First-principles data

GaIn6AsP2Sb4 (Cm) by DFT (r2SCAN) → E_f -0.26 eV atom⁻¹
Ti4Fe3RuAl8 (P-43m) by DFT (r2SCAN) → E_f -0.38 eV atom⁻¹
Al2AuCa (Cmcm) by r²SCAN+SOC (remark: doubtful: it includes the strain energy of another functional's geometry) → E_f -0.65 eV atom⁻¹
BSi2P (I-42d) by DFT (LDA) (remark: doubtful: it includes the strain energy of another functional's geometry) → E_f -0.18 eV atom⁻¹
ordered Hf0.5Zr0.5Ta2MoC3 (Pm) by PET-MAD-S 1.6 (machine-learned potential) → E_f -0.60 eV atom⁻¹
Rb2WClI4Br (I4mm) by DFT (r2SCAN) → E_f -1.10 eV atom⁻¹
HgAu2SiSTeSe2 (Cm) by PBEsol+D3 (remark: doubtful: it includes the strain energy of another functional's geometry) → E_f -0.12 eV atom⁻¹
HgCoZr (P-62m) by OFR2 (remark: doubtful: it includes the strain energy of another functional's geometry) → E_f -0.12 eV atom⁻¹
Sn2Rh6Ti3Ge (Immm) by r²SCAN+SOC → E_f -0.80 eV atom⁻¹
NiCu3Te3Se (R3m) by DFT (r2SCAN) → E_f -0.10 eV atom⁻¹
BiLa4Mg4Sb3O2 (Amm2) by MACE-MPA-0 (machine-learned potential) → E_f -1.38 eV atom⁻¹
CuBeSeTe (Cc) by DFT (r2SCAN) → E_f -0.36 eV atom⁻¹
Mo6Ta (R-3m) by vdW-DF2 (remark: doubtful: it includes the strain energy of another functional's geometry) → E_f -0.01 eV atom⁻¹
Mn4Fe4PdPtNi2 (Cm) by MACE-MPA-0 (machine-learned potential) → E_f -0.01 eV atom⁻¹
Ga2Te4S (C2/m) by rev-vdW-DF2 → E_f -0.16 eV atom⁻¹
CaAg2GaS4 (I-42m) by DFT (LDA) (remark: doubtful: it includes the strain energy of another functional's geometry) → E_f -0.87 eV atom⁻¹
Co4Sc3LaGe2Si2 (I4mm) by r²SCAN+rVV10 → E_f -0.64 eV atom⁻¹
Al2Ta3 (P4/mbm) by MACE-MPA-0 (machine-learned potential) → E_f -0.19 eV atom⁻¹
NiPdCo5Fe7 (P4mm) by MACE-MPA-0 (machine-learned potential) → E_f -0.02 eV atom⁻¹
SnAuAs (P3m1) by r²SCAN+SOC (remark: doubtful: it includes the strain energy of another functional's geometry) → E_f -0.01 eV atom⁻¹
Mg2Ni10AsP3 (C2) by hybrid DFT (HSE06) → E_f -0.45 eV atom⁻¹
Ba2GeAs2 (P21/c) by DFT (PBEsol) → E_f -0.92 eV atom⁻¹
MgSr3C8 (Cm) by r²SCAN+D4 (remark: doubtful: it includes the strain energy of another functional's geometry) → E_f -0.04 eV atom⁻¹
La4Mg4N4S3O (Cm) by MACE-MPA-0 (machine-learned potential) → E_f -1.45 eV atom⁻¹